{"compound": "N diffusion into the stepped Rh(211) surface", "system": "1.4 N atoms per nm², from the lowest-energy adsorption site to the lowest-energy subsurface site at depth ≤ 2.15 Å", "method": "RPBE + harmonic transition-state theory on rescaled rev-vdW-DF2 geometries and vibrations", "remark": "the same calculation in rev-vdW-DF2 missed its lab check", "decadic logarithm of the 200 °C rate coefficient in s⁻¹": -3.6, "decadic logarithm of the 300 °C rate coefficient in s⁻¹": -0.7, "decadic logarithm of the 400 °C rate coefficient in s⁻¹": 1.3}
{"compound": "single Cu adatom on Al(111) with 0.25 ML Ti substituted into the top layer", "method": "RPBE", "remark": "not checked against measurements; the adatom is metastable, as it's lower once it enters or rearranges the surface; the added element's arrangement is assumed", "surface migration energy by the hopping mechanism, easiest direction [eV]": 0.171}
{"compound": "ZrC", "space_group": "Fm-3m", "system": "Ge migration by the vacancy mechanism, on Zr's site, paired with a vacancy of Zr", "method": "r²SCAN", "remark": "this method missed its lab check; a lower path may be missing", "diffusion activation energy at constant vacancy concentration [eV]": 2.01}
{"compound": "Ni incorporated on an interfacial Al lattice site in a commensurate Al3Sc(111)/Ti(0001) heterostructure", "system": "1 solute per 0.87 nm², 1:4 surface unit cell match, twist angle 0°, Ti strain -1.6% and -1.6%", "method": "RPBE", "remark": "the same calculation in r2SCAN missed its lab check; an idealized interface, with no sites tried inside the Ti; the conductor would break within itself first", "change in ideal work of separation per segregant atom, Rice-Wang thermodynamic model, segregant on the Al3Sc fracture surface (negative if embrittling) [eV]": 0.24}
{"compound": "TiSi2", "space_group": "Fddd, No. 70", "system": "randomly distributed Nb_Ti substitutional defects, c = 2.9/100 per lattice site, or 9% relative to Ti sites only, static ions, directional average", "method": "r2SCAN + Kubo-Greenwood on PBEsol geometries", "remark": "the extrapolation to zero broadening is over 20% unsure; may be somewhat high, as the method gives the perfect crystal a resistivity too", "electrical resistivity in the T → 0 limit [μΩ·cm]": 5.8, "residual resistivity per unit defect concentration [μΩ cm per % of sites]": 2.0}
{"compound": "adsorbate-free Mo(110)", "system": "band of the Mo-C stretch of C bonded to three Mo and O (one mode per cell) at the reacting site after the step W(CO)6 → W(CO)5* + CO*, lateral cell size 1.1 nm²", "method": "rev-vdW-DF2", "remark": "the product may have lower forms", "d_avg of the bonds involved in the stretching mode [Å]": 2.165}
{"compound": "CF2 adsorption on Si(100)-2×1 with a single Br on each atom of every dimer", "system": "coverage 0.85 per nm², reacted: its C on 2 Si, inserted into a surface bond, and in the surface 1 Si-Si bond opened", "method": "r2SCAN+rVV10", "remark": "not checked against measurements; other products may be lower", "energy change on reactive adsorption of the gas-phase molecule (negative if exothermic) [eV]": -1.76}
{"compound": "amorphous phase of InGaZnO4 (3 K/ps quench)", "system": "O atom (neighbours Ga at 1.93 Å (which has 4 O), Zn at 1.93 Å (4 O), In at 2.10 Å (5 O), Zn at 2.34 Å (5 O); H at 2.04 Å; 1.78 Å from the defect) at an O vacancy with one H 3.7 Å away (charge -1; as H on metal; the missing O was bonded to 1 In, 1 Ga and 2 Zn; the metals nearest to the vacant site are Ga at 1.2 Å, Ga at 1.7 Å, Ga at 2.8 Å, Zn at 3.0 Å and In at 3.3 Å)", "method": "r²SCAN", "remark": "not checked against measurements; a learned potential made the glass; it may ionize in a larger cell; metals trap two of the electrons, and in HSE06 such forms are almost never as stable as charge +1; without the cell's charged background, about 0.2 eV higher per unit of positive charge; with the core hole its sign may differ", "initial-state O 1s core-level shift (CLS) from the mean O binding energy in the defect-free film [eV]": -0.45, "O 1s binding energy shift without final-state effects, relative to the same atom in the absence of the defect [eV]": -0.82}
{"compound": "substitutional N on an O site with added F near the amorphous SiO2/amorphous InGaZnO4 interface", "system": "3.0 Å deep in a-InGaZnO4, measured from interface 1", "method": "HSE", "remark": "one site in one model; shallow levels aren't counted; includes a wider rearrangement of the stack; its depth differs with its charge", "stable charge state at the a-InGaZnO4 VBM [e]": 6, "q(EF = E_CBM), a-InGaZnO4 [e]": -2}
{"compound": "hydroxylated (-111) surface of monoclinic HfO2 with 2.3 terminal OH/nm² and 2.3 bridging OH/nm²", "system": "band of the Al-O stretch of O bonded to Al and two Hf (mixed with the skeletal bend at Hf bonded to six O; one mode per cell) at the reacting site after the step O-H* + AlEt3 → O-AlEt2* + C2H6, lateral cell size 1.3 nm²", "method": "rev-vdW-DF2", "remark": "the product may have lower forms", "d_avg of the bonds involved in the stretching mode [Å]": 1.803}
{"compound": "amorphous In-Ga oxide (In:Ga = 2:1)", "system": "O atom (bonded to 3 In and 1 Ga; 3.99 Å from the defect) at interstitial H (charge +1; as a hydroxyl; nearest metals In at 2.3 Å, In at 2.5 Å, In at 2.8 Å, In at 2.8 Å and In at 2.8 Å)", "method": "LAK on r2SCAN geometries", "remark": "such values missed their lab check; a learned potential made the glass", "nuclear quadrupole coupling constant C_Q of ¹⁷O [MHz]": -1.90}
{"compound": "Si3N4 on the polar planes of Al0.25Ga0.75N", "system": "N atom (bonded to 3 Si at 1.74 to 1.79 Å; 3.6 Å from the defect's centre; 3.6 Å into the amorphous Si3N4 from the interface at the metal face (0001) of Al0.25Ga0.75N) at an N vacancy (charge +1; 5.3 Å into the amorphous Si3N4 from the interface at the N face (000-1) of Al0.25Ga0.75N) in a stack", "method": "r2SCAN ΔSCF on HSE06 geometries", "remark": "atoms' shifts narrowly missed their lab check; one small model of the interface; includes a wider rearrangement of the stack; includes this model's interface dipole", "N 1s XPS peak shift towards higher binding energy from the mean peak position inside defect-free Al0.25Ga0.75N [eV]": 0.05}
{"compound": "hydroxylated β-Ga2O3(010) slab carrying 5.8 bridging and 5.8 terminal OH groups per square nanometer", "system": "band of the torsion of OH bonded to Ga (mixed with the Ga-O stretch of OH bonded to two Ga; the lower in wavenumber of 2 such; 2 modes per cell), lateral cell size 1.4 nm²", "method": "r2SCAN+rVV10", "remark": "not checked against measurements; noisy force constants; less sure, as it couples to atoms that were held", "infrared band strength per cell for out-of-plane polarisation [km/mol]": 3.0}
{"compound": "amorphous In-Ga-Zn oxide (In:Ga:Zn = 2:1:3)", "system": "Zn atom (neighbours O at 1.98, 1.98 and 2.00 Å; H at 1.62 Å; nearest metal Zn at 2.71 Å; 1.62 Å from the defect) at an O vacancy with one H 2.9 Å away (charge 0; as H on metal; the missing O was bonded to 3 In; the metals nearest to the vacant site are In at 2.1 Å, In at 2.5 Å, In at 2.6 Å, Ga at 2.7 Å and Ga at 3.1 Å)", "method": "r²SCAN", "remark": "not checked against measurements; a learned potential made the glass; the structure isn't a minimum in HSE06; it may ionize in a larger cell; the isotropic part lacks core polarization; this form is never the stable one in HSE06", "A_iso(⁶⁷Zn) [MHz]": 9.5, "smallest-magnitude principal value of the ⁶⁷Zn hyperfine tensor [MHz]": 8.5, "intermediate-magnitude principal value of the ⁶⁷Zn hyperfine tensor [MHz]": 8.7, "largest-magnitude principal component of the zinc-67 hyperfine interaction [MHz]": 11.4}
{"compound": "ordered ZnSe0.25S0.75", "space_group": "P-43m, No. 215", "system": "C_Zn, alloy with an ordered atomic arrangement", "method": "r²SCAN", "nearest-neighbour C–S distance, charge state -2 [Å]": 1.64, "Δr(C) from the lattice site, q = -2 [Å]": 2.73}
{"compound": "3C-GaP", "system": "Cl_P, charge q = 0, with off-site relaxation of Cl", "method": "HSE", "remark": "rough, as an atom is too loosely held to be harmonic", "on-site force constant of Cl along the softest direction [eV/Å²]": 1.1, "on-site force constant of Cl along the intermediate principal axis [eV/Å²]": 4.6, "on-site force constant of Cl along the stiffest direction [eV/Å²]": 7.8}
{"compound": "corundum (Al2O3)", "system": "(Zn_Al + H_i) complex, charge +1, spin 1/2, about C1 symmetry, nucleus: O with 3 Al at 1.87 to 1.90 Å and 1 Zn at 2.23 Å, 2.63 Å from the atom with the most spin", "method": "HSE", "principal component of A(¹⁷O) with the smallest absolute value [MHz]": 0.00, "principal component of A(¹⁷O) with the second-largest magnitude [MHz]": -0.21, "oxygen-17 hyperfine interaction tensor eigenvalue farthest from zero [MHz]": -19.7, "A_iso^core(¹⁷O) [MHz]": 5.21}
{"compound": "unpassivated β-Si3N4 (0001) surface", "system": "etch step *Si + *NH2 + HBr(g) → *Si-Br + NH3(g) (HBr turning NH2 into NH3; once the site has reacted with 2 HBr), periodic slab with a lateral area of 1.50 nm²", "method": "r2SCAN+rVV10", "remark": "a ligand bridges two atoms, which the equation doesn't show; the surface is metastable, as it has a lower form", "highest occupied orbital energy ε_HOMO of the slab relative to E_vac (post-step, any volatile product removed) [eV]": -6.30, "lowest unoccupied energy level of the slab relative to vacuum after the reaction step and removal of any gaseous product [eV]": -3.49, "change in perpendicular dipole moment per cell from the starting surface to the end of the step (positive towards the vacuum, any evolved gas removed) [e Å]": -0.07}
{"compound": "amorphous In2O3", "system": "In atom (bonded to 5 O at 2.09 to 2.21 Å), undefected host, quenched structure no. 7", "method": "LAK on r2SCAN geometries", "remark": "such values missed their lab check, which had only other elements; a learned potential made the glass", "¹¹⁵In nuclear quadrupole coupling constant (C_Q) [MHz]": 193}
{"compound": "bare Cu(111)", "system": "reaction MoF6 → MoF5* + F* (dissociative adsorption), 0.88 nm² cell", "method": "rev-vdW-DF2//r2SCAN+rVV10", "remark": "not checked against measurements", "adsorption energy before reaction, E(adsorbed) − E(separated) [eV]": -0.82}
{"compound": "Ti at the coincidence interface of Ir(111) with TiN(001)", "system": "substituting on the most compressed Ir site, one solute atom per 1.02 nm², matched at 16:11 surface cells, rotated by 4.3°, TiN strained by 3.6% and 0.3%", "method": "r²SCAN", "remark": "not checked against measurements; an idealized interface, with no sites tried inside the TiN", "segregation energy relative to a substitutional site in bulk Ir (negative = favorable segregation) [eV]": -0.04}
{"compound": "the gas-phase oxidative addition RhCl3 + PH3 → RhH(PH2)Cl3", "method": "ωB97M-V//ωB97X-D3(BJ)", "remark": "this method missed its lab check on transition metals' reaction enthalpies; a ground state's spin is unsure; a species has a lower, rearranged form; the bond is only partly broken in the product", "enthalpy change from reactants to products at 298 K [kJ mol⁻¹]": -25.5, "Gibbs free energy of reaction at 100 °C and 1 bar [kJ mol⁻¹]": 29.0, "Gibbs free energy of reaction at 200 °C and 1 bar [kJ mol⁻¹]": 43.7, "Gibbs free energy of reaction at 300 °C and 1 bar [kJ mol⁻¹]": 58.2, "Gibbs free energy of reaction at 400 °C and 1 bar [kJ mol⁻¹]": 72.5}
{"compound": "m-ZrO2", "system": "(Ge_Zr + Sr_Zr) complex, charge -1, spin 1/2, about C1 symmetry, nucleus: Sr with 7 O at 2.29 to 2.57 Å, part of the defect, 4.45 Å from the atom with the most spin", "method": "PBEsol on HSE06 geometries", "remark": "this charge is never the stable one; the isotropic part lacks core polarization", "⁸⁷Sr Fermi contact constant a [MHz]": -8.12, "dipolar hyperfine coupling constant T of ⁸⁷Sr (A∥ = a_iso + 2T) [MHz]": -2.28}
{"compound": "CoSi", "space_group": "P213", "system": "B20 structure", "measured": "a = 4.447 Å (FeSi type (B20), X-ray diffraction)", "method": "RPBE", "lattice constant a [Å]": 4.455}
{"compound": "amorphous indium gallium zinc oxide with an atomic ratio of In:Ga:Zn = 5:1:6", "system": "O atom (bonded to 1 In, 1 Ga and 2 Zn at 1.90 to 2.28 Å), undefected host, quenched structure no. 5", "method": "LAK on r2SCAN geometries", "remark": "such values missed their lab check; a learned potential made the glass; the sign means little, as η is near 1", "nuclear quadrupole coupling constant C_Q of ¹⁷O [MHz]": 1.79}
{"compound": "an O vacancy near the interface of HfSiO4 on Si(001)", "system": "1.2 Å into the amorphous HfSiO4 from interface 2, the lower (001) face of Si against HfSiO4, at a site bonded to 1 Hf + 1 Si", "method": "HISS", "remark": "one site in one model; shallow levels aren't counted", "q for all EF within the Si band gap [e]": 0.00}
{"compound": "amorphous In-Zn-O with In:Zn = 1:5", "system": "O atom (bonded to 4 Zn at 1.93 to 2.20 Å), undefected host, quenched structure no. 3", "method": "r2SCAN with semicore states", "remark": "such values missed their lab check; a learned potential made the glass", "nuclear quadrupole coupling constant C_Q of ¹⁷O [MHz]": 4.10}
{"compound": "one adsorbed Zn atom on an Ag(100) substrate", "method": "transition-state theory on r2SCAN+rVV10", "remark": "this method missed its lab check on barriers", "hopping rate per path in the easiest direction at 25 °C [s⁻¹]": 2.2e+06, "hopping rate per path in the easiest direction at 100 °C [s⁻¹]": 4.1e+07, "hopping rate per path in the easiest direction at 250 °C [s⁻¹]": 1.1e+09, "hopping rate per path in the easiest direction at 400 °C [s⁻¹]": 7.2e+09}
{"compound": "α-quartz SiO2(0001) with 9.7 geminal silanols per nm²", "system": "ordered monolayer of the aminosilane C10H12F5NSi (O-H* + R-SiMe2(NMe2) → O-SiMe2R* + HNMe2, R = pentafluorophenyl)", "method": "BEEF-vdW on rev-vdW-DF2 geometries", "remark": "not checked against measurements; a small difference, which magnifies errors", "differential reaction energy per molecule from 1.95 to 2.44 molecules/nm² (negative = favorable) [eV]": 1.1}
{"compound": "gallium dangling bond back-bonded to three nitrogen atoms near the interface of SiO2 on polar GaN faces", "system": "0.7 Å into the GaN from interface 1, the Ga face, (0001), of GaN against SiO2, total charge 0, reaction: among the atoms of Ga-H + H′2, a step that breaks Ga-O, Ga-H and H-H and forms Ga-H and H-H", "method": "r2SCAN+rVV10", "remark": "one path at one site in one model; a more direct path may be much lower; the products have a lower arrangement; not checked against measurements", "back-reaction barrier, Eb,rev [eV]": 0.24}
{"compound": "the reaction Al(acac)Cl* → AlCl* + acac* on Al/Cu-terminated θ-CuAl2(101)", "system": "acac: acetylacetonate", "method": "harmonic transition-state theory on r2SCAN+rVV10//rev-vdW-DF2", "remark": "the same calculation in rev-vdW-DF2 missed its lab check on barriers; DFT didn't follow the whole path", "log10 kf(200 °C) in s⁻¹": 1.1, "log10 kf(300 °C) in s⁻¹": 3.6, "log10 kf(400 °C) in s⁻¹": 5.3, "common logarithm of the rate constant of the back reaction in s⁻¹ per site, at 300 °C and unit coverages": 8.2}
{"compound": "amorphous In-Ga oxide (In:Ga = 1:5)", "system": "13 O atoms (those within 4 Å of the defect) at an O vacancy (charge +2; the missing O was bonded to 3 Ga; nearest metals Ga at 1.4 Å, Ga at 2.2 Å, Ga at 2.4 Å, Ga at 3.4 Å and Ga at 3.5 Å)", "method": "r²SCAN", "remark": "not checked against measurements; a learned potential made the glass; the structure isn't a minimum in HSE06; includes a lasting rearrangement of the glass; without the cell's charged background, about 0.2 eV higher per unit of positive charge", "site-averaged initial-state O 1s CLBE shift relative to the same sites without the defect [eV]": 0.32}